Simulation summary

| Formula | Symmetry | Theory | Remark | Result |
|---|---|---|---|---|
| trigonal platinum diselenide (0001) deposited on monoclinic Ba$_{2}$ZnO$_{3}$(001) | - | r2SCAN+rVV10 | - | shortest nearest-neighbour distance across the interface 2.27 Å; interface dipole 1.34 eV |
| fcc lead(111) deposited on cubic rubidium hexachlorostannate (111) | - | r2SCAN+rVV10 | - | shortest nearest-neighbour distance across the interface 3.51 Å; interface dipole -0.494 eV |
| cubic yttrium oxide (110) grown on monoclinic hafnium trisulfide (001) | - | r2SCAN+rVV10 with HSE06 band edges | - | barrier height for holes going from Y$_{2}$O$_{3}$ to HfS$_{3}$ 0.548 eV; barrier height for electrons going from HfS$_{3}$ to Y$_{2}$O$_{3}$ 4.29 eV |
| indium arsenide/Al$_{0.5}$Ga$_{0.5}$As$_{0.3125}$Sb$_{0.6875}$ interface, coherently strained to (110)-oriented GaSb | - | HSE06 + SOC | - | barrier height for electrons going from InAs to Al$_{0.5}$Ga$_{0.5}$As$_{0.3125}$Sb$_{0.6875}$ 0.999 eV; barrier height for holes going from InAs to Al$_{0.5}$Ga$_{0.5}$As$_{0.3125}$Sb$_{0.6875}$ -0.326 eV; calculated energy gap of InAs 0.253 eV; calculated energy gap of Al$_{0.5}$Ga$_{0.5}$As$_{0.3125}$Sb$_{0.6875}$ 0.927 eV |
| body-centered tetragonal indium(101) deposited on orthorhombic LaRh(010) | - | r2SCAN+rVV10 | - | separation work 1.86 J/m²; shortest nearest-neighbour distance across the interface 2.70 Å; V$_{CPD}$ 1.14 eV |
| gallium nitride channel with an amorphous Al$_{0.8}$Si$_{0.2}$O$_{0.64}$N$_{0.64}$ dielectric | - | r2SCAN with hybrid band edges | a learned potential made the glass | hole barrier height -0.166 eV |
| Ca3Zr on amorphous ZrO2 | - | r²SCAN | a learned potential made the glass; this method failed a lab check: effective work function on HfO₂ | Φ$_{m}$,eff 3.58 eV |
| cubic praseodymium nitride (100) grown on cubic cadmium selenide (110) | - | r2SCAN+rVV10 with HSE06 band edges | 4f levels left out | barrier height for holes going from PrN to CdSe 0.944 eV; barrier height for electrons going from CdSe to PrN -0.0278 eV |
| P4/mmm CoPt(001) on Fm-3m Pt(100) | - | r2SCAN+rVV10 | - | separation work 5.81 J/m²; shortest nearest-neighbour distance across the interface 2.61 Å; V$_{CPD}$ -1.46 eV |
| F-43m BP(110) on F-43m TaRuSb(110), fit 2 | - | r2SCAN+rVV10 with HSE06 band edges | - | barrier height for holes going from BP to TaRuSb 0.311 eV; barrier height for electrons going from TaRuSb to BP 1.01 eV |
| trigonal zirconium ditelluride (0001)/cubic calcium oxide (100) Schottky contact | - | r2SCAN+rVV10 with HSE06 band edges | this method failed a lab check: a barrier's change between two metals on one substrate | Schottky barrier to the conduction band 4.47 eV; Schottky barrier to the valence band 0.845 eV |
| Pnma YF3(101) on R-3m YOF(0001) | - | r2SCAN+rVV10 with HSE06 band edges | - | barrier height for holes going from YF$_{3}$ to YOF -2.93 eV; barrier height for electrons going from YOF to YF$_{3}$ 0.722 eV |
| Nd$_{2}$ScSi$_{2}$(001) | P4/mbm | r²SCAN | - | specific surface energy 1.45 J/m² |
| fcc platinum(111) deposited on rhombohedral RbNdO$_{2}$(0001) | - | r2SCAN+rVV10 | - | shortest nearest-neighbour distance across the interface 3.41 Å; interface dipole 4.11 eV |
| AlGeTe3 | P-31m | r²SCAN | - | average volume per atom 31.4 Å³/atom |
| rhombohedral NaInS$_{2}$(10$\bar{1}$4) deposited on cubic iron disulfide (100) | - | r2SCAN+rVV10 | - | separation work 0.926 J/m²; shortest nearest-neighbour distance across the interface 2.53 Å; interface dipole -0.658 eV |
| Au3Ga on amorphous HfO2 | - | r²SCAN | a learned potential made the glass; this method failed a lab check: effective work function on HfO₂ | Φ$_{m}$,eff 4.17 eV |
| rhodium(001) deposited on antifluorite-structured lithium oxide (110) | - | r2SCAN+rVV10 with HSE06 band edges | - | Schottky barrier to the conduction band 3.70 eV |
| zinc-blende zinc telluride (110) deposited on cubic copper niobium sulfide (110) | - | r2SCAN+rVV10 | - | separation work 0.537 J/m²; shortest nearest-neighbour distance across the interface 2.40 Å; interface dipole 0.250 eV |
| wurtzite-derived Mg$_{2}$PN$_{3}$(100) deposited on tetragonal copper gallium telluride (110) | - | r2SCAN+rVV10 | - | separation work 0.366 J/m²; shortest nearest-neighbour distance across the interface 2.89 Å; interface dipole -1.14 eV |
| In$_{0.3125}$Ga$_{0.6875}$As$_{0.5}$P$_{0.5}$/GaAsP (P fraction 0.1875) interface, coherently strained to (001)-oriented GaAs | - | HSE06 + SOC | - | barrier height for electrons going from In$_{0.3125}$Ga$_{0.6875}$As$_{0.5}$P$_{0.5}$ to GaAs$_{0.8125}$P$_{0.1875}$ 0.102 eV; barrier height for holes going from In$_{0.3125}$Ga$_{0.6875}$As$_{0.5}$P$_{0.5}$ to GaAs$_{0.8125}$P$_{0.1875}$ -0.102 eV; calculated energy gap of In$_{0.3125}$Ga$_{0.6875}$As$_{0.5}$P$_{0.5}$ 1.46 eV; calculated energy gap of GaAs$_{0.8125}$P$_{0.1875}$ 1.46 eV |
| fcc aluminum(100) deposited on tetragonal strontium hydride chloride (001) | - | r2SCAN+rVV10 | this method failed a lab check: work of separation | separation work 0.246 J/m² |
| Zr$_{2}$Ge$_{2}$SbTe | P4mm | r2SCAN+rVV10 | - | modulus of rigidity 65 GPa; tensile modulus 161 GPa |
| tetragonal BaNb$_{7}$O$_{9}$(001) deposited on fcc copper(111) | - | r2SCAN+rVV10 | - | separation work 1.34 J/m²; shortest nearest-neighbour distance across the interface 2.30 Å; V$_{CPD}$ -1.73 eV |